DFT results

formula & symmetry & system & functional & result \\
\hline
ordered GaP$_{0.75}$As$_{0.25}$ & P$\bar{4}$m2 & -1.6% biaxial strain in the (001) plane & DFT (LDA) & lowest optical phonon at the zone centre (negative if imaginary) 70.95 cm⁻¹ \\
Ga$_{2}$AlAs$_{2}$Sb & Imm2 & -2.25% uniaxial strain along [100], other dimensions held & PET-OMAD-S (machine-learned potential) & lowest optical phonon at the zone centre (negative if imaginary) 61.59 cm⁻¹ \\
platinum diselenide & - & nanosheet & PET-OMAD-S (machine-learned potential) & lowest optical phonon at the zone centre (negative if imaginary) 177.9 cm⁻¹ \\
CdZnSn$_{2}$O$_{6}$ & R3 & - & DFT-PBEsol & lowest optical phonon at the zone centre (negative if imaginary) 109.0 cm⁻¹ \\
Ti$_{2}$CO$_{2}$ & I$\bar{4}$m2 & +2% uniaxial strain along [100] & DFT-PBEsol & lowest optical phonon at the zone centre (negative if imaginary) 159.8 cm⁻¹ \\
CoPtAl$_{2}$ & P4/mmm & - & PET-OMat-S (machine-learned potential) & lowest optical phonon at the zone centre (negative if imaginary) 120.6 cm⁻¹ \\
ordered Sc$_{0.5}$In$_{0.5}$N & R$\bar{3}$m & - & DFT-r2SCAN & lowest optical phonon at the zone centre (negative if imaginary) 136.4 cm⁻¹ \\
AlGaP2 & P3m1 & - & DFT-PBEsol & lowest optical phonon at the zone centre (negative if imaginary) 85.78 cm⁻¹; mean electronic relative permittivity 9.447; long-wavelength refractive index (mean over directions) 3.074 \\